Computed values

## BaSr4CaO6 (Pmmm)
HSE06 results
calculated minimum direct energy gap: 4.02 eV
density: 4.99 g/cm^3
energy above the convex hull of competing phases: 43 meV atom⁻¹

## Pd4Ag2P (P4/mmm)
GGA-PBEsol results
ρ(300 K) for 8 nm × 8 nm wire: 23.6 micro-ohm cm

## triclinic Hg3Rb6Ge4O12 (P1)
an independent-particle absorption spectrum (r²SCAN, shifted to HSE06's gap) results
birefringence at 589 nm: 0.187
real part of the complex refractive index at 589 nm: 1.93
calculated absorption onset offset E_onset − E_g: 0.08 eV

## orthorhombic TiOI2 (Imm2)
HSE06 with spin-orbit coupling results
calculated band gap: 1.11 eV

## Ba(OH)I (P213)
r²SCAN results
maximum longitudinal piezoelectric stress coefficient: 0.02 C/m2
hydrostatic piezoelectric charge coefficient: 0.0 pC/N
highest piezoelectric coupling k² for thickness-longitudinal vibration: 0.0 %
k²_max (thickness-shear mode): 0.0 %
highest e31,f of a substrate-clamped film: 0.02 C/m2
maximum piezoelectric energy-harvesting FOM (e31,f)²/(ε_0ε_r): 0.0 GPa

## orthorhombic trinickel boride (Ni3B) (Pnma)
r²SCAN results
G: 89.5 GPa
modulus of elasticity: 240 GPa

## MnP-type platinum silicide
LDA results
inverse absorption coefficient α⁻¹ at 30.4 nm from time-dependent density functional theory: 15.1 nm
inverse absorption coefficient α⁻¹ at 58.4 nm from time-dependent density functional theory: 8.8 nm
reflectance at a wavelength of 30.4 nm from time-dependent density functional theory: 1.19 %
reflectance at a wavelength of 58.4 nm from time-dependent density functional theory: 17.9 %

## E-type terbium disilicate (Pnma)
r²SCAN results
remark: 4f moments left out
net magnetic moment μ: 0.00 μB/atom